| Formula | Space group | Method | Remark | top zone-centre optical mode [cm⁻¹] |
|---|---|---|---|---|
| KSn4(PO4)3 | R3c | DFT (r2SCAN) | without LO-TO splitting | 1083 |